{"formula": "monoclinic hafnium oxide", "sg": "P21/c", "case": "vacancy–Sr complex (V_O–Sr_Hf), charge +1, spin 1/2, on the O site with 3 Hf at a mean 2.08 Å, about C1 symmetry, nucleus: O with 2 Hf at 2.06 to 2.21 Å and 1 Sr at 2.34 Å, with the most spin", "xc": "r2SCAN on HSE06 geometries", "remark": "this charge is never the stable one; in a test radical the isotropic part was over 25% off the all-electron value", "isotropic hyperfine interaction with the oxygen-17 nucleus [MHz]": -86.7, "electron–nuclear dipolar coupling constant T for ¹⁷O (A∥ = A_iso + 2T) [MHz]": -96.0}